## YNb₃C₃ in No. 8
DFT-PBEsol results
formation enthalpy: -0.58 eV per atom

## Cs₂Zn₃Sn₂ in No. 166
DFT-r2SCAN results
mass per unit volume: 3.63 g/cm3
formation energy ΔE_cp relative to the most competing phases: 156 meV atom⁻¹
E_coh: 1.83 eV per atom

## LiCu₂NbS₄ in No. 82
DFT-r2SCAN results
shear modulus: 14 GPa
tensile modulus: 36 GPa

## CaSc₂O₄(001) surface in No. 62
DFT-r2SCAN results
ionization potential: 5.97 eV

## ordered ZnGaAlAs₂Se₀.₅S₀.₅(112̄0) surface in No. 156
DFT-r2SCAN results
ionization potential: 5.62 eV

## Li₂RuTaO₆(201) surface in No. 7
DFT-r2SCAN results
remark: may be polar
γ_surf: 1.35 J/m2

## HfPt₂In₃ in No. 160
DFT-r2SCAN results
mass per unit volume: 11.60 g/cm3
formation energy ΔE_cp relative to the most competing phases: 39 meV atom⁻¹
E_coh: 4.86 eV per atom
total density of states (TDOS) at E_F: 0.56 per eV per atom

## ZrSi2N4 in Cc
DFT-r2SCAN results
calculated bandgap energy: 3.17 eV

## TiTa₂Co₉ in No. 194, spin-restricted
DFT-r2SCAN results
formation enthalpy: -0.06 eV per atom

## W₃Be₄B₄ in No. 139
the RPA on the bulk modulus (on r2SCAN's orbitals) results
random phase approximation (RPA) bulk modulus B: 258 GPa

## K2SnTe5 in I4/mcm
DFT-r2SCAN results
mass per unit volume: 4.84 g/cm3
formation energy ΔE_cp relative to the most competing phases: -9 meV atom⁻¹
E_coh: 2.69 eV per atom
experiment: density 5.08 g/cm³ (tetragonal, direct density measurement)

## InGeSb in Pmn21
r2SCAN+rVV10 results
formation enthalpy: -0.05 eV per atom

## ScTa₃N₆ in No. 5
DFT-r2SCAN results
formation enthalpy: -1.37 eV per atom

## LaIrAs in No. 109
revTPSS results
formation enthalpy: -0.98 eV per atom

## LaHfSbO6 in P2/c
r2SCAN+rVV10 results
average volume per atom: 13.1 Å³/atom

## Si₃As₂Se₃ in No. 36
r2SCAN+rVV10 results
mass per unit volume: 4.04 g/cm3
formation energy ΔE_cp relative to the most competing phases: 20 meV atom⁻¹
E_coh: 3.90 eV per atom

## PtTe in No. 166
DFT-r2SCAN results
shear modulus: 20 GPa
tensile modulus: 52 GPa

## Zn2OTe in P1
r2SCAN+rVV10 results
mass per unit volume: 5.59 g/cm3
formation energy ΔE_cp relative to the most competing phases: 147 meV atom⁻¹
E_coh: 3.13 eV per atom
total density of states (TDOS) at E_F: 0.17 per eV per atom

## Zr₂WO₇ in No. 1
r2SCAN+rVV10 results
formation enthalpy: -3.02 eV per atom

## GeRuO₄ in No. 109
DFT-r2SCAN results
highest magnetic moment on any atom: 0.98 Bohr magnetons
magnetisation μ_0M: 0.00 T
energy advantage of parallel spin alignment over the best alternative arrangement: -183 meV per magnetic atom

## Ca2AgTaO6 in P21/m
DFT-HSE06 results
calculated bandgap energy: 1.67 eV

## Ta₂MnIr₃GaGe₂ in No. 156
DFT-r2SCAN results
net spin moment: 0.00 μB/atom

## MgAu₂S₂ in No. 92
r2SCAN+rVV10 results
net spin moment: 0.00 μB/atom

## Mg₂MoO₄ in No. 227
r2SCAN, at 300 K with vibrations results
V(300 K) from r2SCAN with phonon contributions: 11.16 Å³/atom